Computed values

CoTiO3 (space group R-3)
functional: revPBE
remark: the highest of several in any direction
LO phonon at Γ: 663 cm⁻¹

antimonselite (Sb2Se3)
functional: RPBE
remark: it relaxed far from the starting structure; the highest of several in any direction
LO phonon at Γ: 229 cm⁻¹

stibnite (Sb2S3)
functional: revPBE+D3
remark: the highest of several in any direction
LO phonon at Γ: 327 cm⁻¹

cubic BaZrO3
functional: r2SCAN+D3
remark: the highest of several
LO phonon at Γ: 701 cm⁻¹

rock-salt YbTe
functional: MS2
remark: the same as its TO mode, since it is a metal in this method
LO phonon at Γ: 128 cm⁻¹
observed: zone-centre LO phonon 145 cm⁻¹ (IR)

RbClO3 (space group R3m)
functional: GGA-PBEsol
remark: the highest of several in any direction
LO phonon at Γ: 1002 cm⁻¹

zero-dimensional perovskite Cs4PbBr6 (space group R-3c)
functional: PBE+D3
remark: the highest of several in any direction
LO phonon at Γ: 126 cm⁻¹

trigonal Li2ZrF6
functional: HSE06+D3
remark: the highest of several in any direction
LO phonon at Γ: 645 cm⁻¹

K3GdF6 (space group P2_1/c)
functional: GGA-PBE
remark: the highest of several in any direction
LO phonon at Γ: 414 cm⁻¹

GdFeO3-type YTiO3
functional: PBE0
remark: the highest of several in any direction
LO phonon at Γ: 697 cm⁻¹

spinel ZnFe2O4
functional: revPBE+D3
remark: the highest of several
LO phonon at Γ: 508 cm⁻¹

ErPO4 (space group I4_1/amd)
functional: r²SCAN
remark: the highest of several in any direction
LO phonon at Γ: 1191 cm⁻¹

YAG (Y3Al5O12) (space group Ia-3d)
functional: HSE
remark: the highest of several
LO phonon at Γ: 861 cm⁻¹

rhombohedral CrBr3
functional: GGA-PBEsol
remark: the highest of several in any direction
LO phonon at Γ: 307 cm⁻¹

delafossite CuGaO2 (space group R-3m)
functional: revPBE+D3
remark: the highest of several in any direction
LO phonon at Γ: 731 cm⁻¹

pyrophanite (MnTiO3)
functional: r2SCAN+D3
remark: D3 may have made this false; the highest of several in any direction; with HSE06's ε∞
LO phonon at Γ: 771 cm⁻¹

layered perovskite Sr2TiO4
functional: HSE06+D3
remark: the highest of several in any direction
LO phonon at Γ: 768 cm⁻¹

orthorhombic YFeO3
functional: GGA-PBE
remark: the highest of several in any direction
LO phonon at Γ: 545 cm⁻¹

tetragonal spinel Mn3O4
functional: GGA-PBE
remark: the highest of several in any direction
LO phonon at Γ: 614 cm⁻¹

vacancy-ordered double perovskite Cs2SnI6
functional: revPBE
remark: the highest of several
LO phonon at Γ: 158 cm⁻¹

perovskite KCuF3 (space group I4/mcm)
functional: r2SCAN+D4
remark: the highest of several in any direction; with HSE06's ε∞
LO phonon at Γ: 570 cm⁻¹

bromellite (BeO)
functional: GGA-PBE
remark: the highest of several in any direction
LO phonon at Γ: 1066 cm⁻¹
observed: zone-centre LO phonon 1085 cm⁻¹ (wurtzite, single crystal, A1)

rutile MgF2 (space group P42/mnm)
functional: HSE
remark: the highest of several in any direction
LO phonon at Γ: 617 cm⁻¹

kyawthuite (BiSbO4) (space group C2/c)
functional: RPBE
remark: the highest of several in any direction
LO phonon at Γ: 664 cm⁻¹